According to SCAN, MgHfIrAl [F4̄3m] has an onset of the high-absorption region (α ≥ 10/μm) of 1.817 eV, a reflectance R at λ = 589 nm of 48.88 %, a n(589 nm) of 5.007, an imaginary refractive index (589 nm) of 1.760, a n(193 nm) of 1.691 and an imaginary refractive index (193 nm) of 2.572. At the DFT-LDA level, MgSn₂S₂Se [I4/mmm] shows an onset of the high-absorption region (α ≥ 10/μm) of 1.454 eV, a reflectance R at λ = 589 nm of 47.35 %, a n(589 nm) of 4.521, an imaginary refractive index (589 nm) of 1.965, a n(193 nm) of 1.488 and an imaginary refractive index (193 nm) of 1.841. At the r²SCANh level, Ba₂HfS₄ [I4/mmm] shows an onset of the high-absorption region (α ≥ 10/μm) of 2.938 eV, a reflectance R at λ = 589 nm of 21.21 %, a n(589 nm) of 2.706, an imaginary refractive index (589 nm) of 0.054, a n(193 nm) of 2.384 and an imaginary refractive index (193 nm) of 1.303. According to RS-DDH, RbInF₂Cl₂ [P4/mmm] has an onset of the high-absorption region (α ≥ 10/μm) of 7.693 eV, a reflectance R at λ = 589 nm of 4.135 %, a n(589 nm) of 1.510, an imaginary refractive index (589 nm) of 0.000, a n(193 nm) of 1.653 and an imaginary refractive index (193 nm) of 0.000. At the MS2 level, KO [P42/mnm] shows an onset of the high-absorption region (α ≥ 10/μm) of 5.661 eV, a reflectance R at λ = 589 nm of 5.878 %, a n(589 nm) of 1.640, an imaginary refractive index (589 nm) of 0.000, a n(193 nm) of 1.846 and an imaginary refractive index (193 nm) of 0.264. At the GGA-PBEsol level, YBiCu₂O₄ [P3̄m1] (1 + 1 superlattice) shows an onset of the high-absorption region (α ≥ 10/μm) of 2.287 eV, a reflectance R at λ = 589 nm of 24.86 %, a n(589 nm) of 2.961, an imaginary refractive index (589 nm) of 0.272, a n(193 nm) of 1.595 and an imaginary refractive index (193 nm) of 1.335. At the r²SCAN level, BiCuO₂ [P6₃/mmc] shows an onset of the high-absorption region (α ≥ 10/μm) of 2.335 eV, a reflectance R at λ = 589 nm of 25.00 %, a n(589 nm) of 2.996, an imaginary refractive index (589 nm) of 0.102, a n(193 nm) of 1.612 and an imaginary refractive index (193 nm) of 1.686. According to AM05, CsKMgSe₂ [I4̄m2] has an onset of the high-absorption region (α ≥ 10/μm) of 2.718 eV, a reflectance R at λ = 589 nm of 18.36 %, a n(589 nm) of 2.492, an imaginary refractive index (589 nm) of 0.125, a n(193 nm) of 1.374 and an imaginary refractive index (193 nm) of 1.295. According to MS0, LiRhSe₂ [R3̄m] has an onset of the high-absorption region (α ≥ 10/μm) of 1.607 eV, a reflectance R at λ = 589 nm of 43.08 %, a n(589 nm) of 3.939, an imaginary refractive index (589 nm) of 1.813, a n(193 nm) of 2.283 and an imaginary refractive index (193 nm) of 1.873. According to HSE, KBaSb [P4/nmm] has an onset of the high-absorption region (α ≥ 10/μm) of 2.269 eV, a reflectance R at λ = 589 nm of 26.44 %, a n(589 nm) of 3.077, an imaginary refractive index (589 nm) of 0.334, a n(193 nm) of 0.991 and an imaginary refractive index (193 nm) of 1.101. At the r²SCAN level, YAgF4 [P4/mmm] shows an onset of the high-absorption region (α ≥ 10/μm) of 6.198 eV, a reflectance R at λ = 589 nm of 5.381 %, a n(589 nm) of 1.604, an imaginary refractive index (589 nm) of 0.000, a n(193 nm) of 1.829 and an imaginary refractive index (193 nm) of 0.258. At the mBJ level, delafossite YCuO2 [R-3m] shows an onset of the high-absorption region (α ≥ 10/μm) of 2.936 eV, a reflectance R at λ = 589 nm of 15.13 %, a n(589 nm) of 2.273, an imaginary refractive index (589 nm) of 0.000, a n(193 nm) of 1.929 and an imaginary refractive index (193 nm) of 0.301. At the TM level, YSbO2F2 [P-4m2] shows an onset of the high-absorption region (α ≥ 10/μm) of 3.157 eV, a reflectance R at λ = 589 nm of 18.78 %, a n(589 nm) of 2.529, an imaginary refractive index (589 nm) of 0.000, a n(193 nm) of 2.285 and an imaginary refractive index (193 nm) of 1.279. According to LAK, Sr₂MgSe₃ [Immm] (on the lattice of Ca2MgSe3) has an onset of the high-absorption region (α ≥ 10/μm) of 3.724 eV, a reflectance R at λ = 589 nm of 16.89 %, a n(589 nm) of 2.396, an imaginary refractive index (589 nm) of 0.000, a n(193 nm) of 2.624 and an imaginary refractive index (193 nm) of 1.249. According to HSE, TlSb₂O₄Br [P4/mmm] has an onset of the high-absorption region (α ≥ 10/μm) of 3.147 eV, a reflectance R at λ = 589 nm of 18.50 %, a n(589 nm) of 2.510, an imaginary refractive index (589 nm) of 0.000, a n(193 nm) of 2.799 and an imaginary refractive index (193 nm) of 1.761. At the MS1 level, Ge₆SiO₈ [F4̄3m] shows an onset of the high-absorption region (α ≥ 10/μm) of 3.659 eV, a reflectance R at λ = 589 nm of 14.33 %, a n(589 nm) of 2.218, an imaginary refractive index (589 nm) of 0.000, a n(193 nm) of 2.083 and an imaginary refractive index (193 nm) of 1.310. According to r²SCAN, Na2CdOTe [P4/mmm] has an onset of the high-absorption region (α ≥ 10/μm) of 2.012 eV, a reflectance R at λ = 589 nm of 23.35 %, a n(589 nm) of 2.766, an imaginary refractive index (589 nm) of 0.500, a n(193 nm) of 1.524 and an imaginary refractive index (193 nm) of 1.581. At the mBJ level, LiSrP [P63/mmc] (on the lattice of LiSrAs) shows an onset of the high-absorption region (α ≥ 10/μm) of 2.754 eV, a reflectance R at λ = 589 nm of 25.66 %, a n(589 nm) of 3.053, an imaginary refractive index (589 nm) of 0.033, a n(193 nm) of 1.332 and an imaginary refractive index (193 nm) of 1.970. At the GGA-PBEsol level, Sb₃O₄Br [P4/mmm] shows an onset of the high-absorption region (α ≥ 10/μm) of 2.434 eV, a reflectance R at λ = 589 nm of 29.18 %, a n(589 nm) of 3.340, an imaginary refractive index (589 nm) of 0.176, a n(193 nm) of 1.819 and an imaginary refractive index (193 nm) of 2.001. At the r²SCANh level, Sr₃Lu₂O₅Te [P4/mmm] shows an onset of the high-absorption region (α ≥ 10/μm) of 4.314 eV, a reflectance R at λ = 589 nm of 13.54 %, a n(589 nm) of 2.165, an imaginary refractive index (589 nm) of 0.000, a n(193 nm) of 2.182 and an imaginary refractive index (193 nm) of 1.325. At the r²SCAN level, LiSrBi [P63/mmc] shows an onset of the high-absorption region (α ≥ 10/μm) of 2.114 eV, a reflectance R at λ = 589 nm of 37.93 %, a n(589 nm) of 4.154, an imaginary refractive index (589 nm) of 0.457, a n(193 nm) of 0.893 and an imaginary refractive index (193 nm) of 1.835. At the r²SCAN level, Na2PbOTe [P4/mmm] shows an onset of the high-absorption region (α ≥ 10/μm) of 1.024 eV, a reflectance R at λ = 589 nm of 37.31 %, a n(589 nm) of 3.799, an imaginary refractive index (589 nm) of 1.099, a n(193 nm) of 1.618 and an imaginary refractive index (193 nm) of 1.326. At the HSE level, NaSr₂NSe [P4/mmm] shows an onset of the high-absorption region (α ≥ 10/μm) of 2.783 eV, a reflectance R at λ = 589 nm of 17.41 %, a n(589 nm) of 2.411, an imaginary refractive index (589 nm) of 0.204, a n(193 nm) of 2.122 and an imaginary refractive index (193 nm) of 1.242. At the B3LYP level, RbK₂CuSe₂ [I4/mmm] shows an onset of the high-absorption region (α ≥ 10/μm) of 4.410 eV, a reflectance R at λ = 589 nm of 9.890 %, a n(589 nm) of 1.917, an imaginary refractive index (589 nm) of 0.000, a n(193 nm) of 1.870 and an imaginary refractive index (193 nm) of 1.591.